Simulation summary

## GeSi5C6 (P3m1), neutral carbon vacancy (VC) (site 4 of 6), 48-atom cell, from the pure elements
PET-OMAD-S (machine-learned potential) results
ΔEf: 3.28 eV

## BiSbTe3, neutral bismuth vacancy (VBi) in a sheet, 20-atom cell, from the pure elements
r²SCAN+rVV10 results
remark: doubtful: it includes the strain energy of another functional's geometry
ΔEf: 2.22 eV

## enargite-type Cu3PS4, neutral native phosphorus interstitial (P_i), 32-atom cell, from the pure elements
DFT-PBE results
ΔEf: 2.08 eV

## Na2LiF3 (P-3m1), neutral lithium vacancy (VLi), 24-atom cell, from the pure elements
SevenNet-0 (machine-learned potential) results
ΔEf: 6.14 eV

## Ga4Se3S (P3m1), neutral Ga interstitial, 32-atom cell, from the pure elements
r²SCAN+D3(BJ) results
remark: doubtful: it includes the strain energy of another functional's geometry
ΔEf: 1.97 eV

## Hf2ZrNbO8 (Amm2), neutral native niobium interstitial (Nb_i), 24-atom cell, from the pure elements
PW91 results
remark: doubtful: it includes the strain energy of another functional's geometry
ΔEf: 4.74 eV

## 6H-SiC (P63mc), neutral C vacancy (site 3 of 3), 48-atom cell, C-rich
DFT (LDA) results
remark: doubtful: it includes the strain energy of another functional's geometry
ΔEf: 3.90 eV

## W3Mo2N5 (Cm), neutral boron at an interstitial site (B_i), 30-atom cell, from the pure elements
DFT (LDA) results
remark: doubtful: it includes the strain energy of another functional's geometry
ΔEf: 2.17 eV

## fcc NbH2, neutral niobium vacancy (VNb), 24-atom cell, Nb-rich
BLYP results
remark: doubtful: it includes the strain energy of another functional's geometry
ΔEf: 0.98 eV

## TiTaNbC3 (Pm), neutral titanium vacancy (VTi) (site 2 of 2), 24-atom cell, from the pure elements
DFT-PBEsol results
ΔEf: 6.50 eV

## Ge9Si (R3m), neutral Cu interstitial, 40-atom cell, Si-rich
DFT (LDA) results
remark: doubtful: it includes the strain energy of another functional's geometry
ΔEf: 1.35 eV

## ScInSiGeO7 (P1), neutral O vacancy (site 6 of 7), 33-atom cell, from the pure elements
r²SCAN+D3(BJ)-ATM results
ΔEf: 5.92 eV